Hf2Nb2CrN5 in I4/mmm, -2.4% biaxial strain in the (001) plane; GGA-PBEsol; magnetization M: 0.2 μ_B/atom